When Cd5Be2S7 (space group R3m, rhombohedral) is calculated with PET-OMat-S (machine-learned potential), the energy of formation is -0.64 eV per atom.

When SnGe3Te4 (space group Pm, monoclinic) is calculated with optB88-vdW (remark: doubtful: it includes the strain energy of another functional's geometry), the energy of formation is -0.16 eV per atom.

We ran DFT (PBEsol) on V2Hf2S7Se (space group P3m1) (remark: doubtful: it includes the strain energy of another functional's geometry) and found that its energy of formation is -1.25 eV per atom.

When GaAlP2 (space group P-4m2, tetragonal) is calculated with DFT (PBE), the energy of formation is -0.52 eV per atom.

When TbMn4Ni (space group P-62m, hexagonal) is calculated with DFT (PBE), the energy of formation is 0.21 eV per atom.

When BaAl2SnO6 (space group R32, rhombohedral) is calculated with DFT (PBE), the energy of formation is -2.26 eV per atom.

We ran PBE+D3(BJ) on WMoO4 (space group P-6m2, hexagonal) and found that its energy of formation is -1.90 eV per atom.

We ran MACE-MPA-0 (machine-learned potential) on Bi2AlGaO6 (space group R3) and found that its energy of formation is -1.94 eV per atom.

We ran PBE+U on KNaMnF4 (space group P4/mmm, tetragonal) and found that its energy of formation is -2.93 eV per atom.

When MnFe3Pt2Co2 (space group Pmmm, orthorhombic) is calculated with DFT (PBE) (remark: doubtful: it includes the strain energy of another functional's geometry), the energy of formation is -0.07 eV per atom.

When PbAl2TiO6 (space group I-42m, tetragonal) is calculated with MACE-MPA-0 (machine-learned potential), the energy of formation is -2.50 eV per atom.

When CaSrTi2O6 (space group P4/mmm) is calculated with MACE-MPA-0 (machine-learned potential), the energy of formation is -3.26 eV per atom.

We ran DFT (LDA) on CdZnSe2 (space group P-4m2) and found that its energy of formation is -0.53 eV per atom.

We ran DFT (PBE) on InBNP (space group P3m1, trigonal) and found that its energy of formation is -0.12 eV per atom.

When MoTeO4 (space group Cmmm, orthorhombic) is calculated with DFT (PBE) (remark: doubtful: it includes the strain energy of another functional's geometry), the energy of formation is -1.23 eV per atom.

When PtNiGe3 (space group P3m1, trigonal) is calculated with SevenNet-0 (machine-learned potential), the energy of formation is -0.24 eV per atom.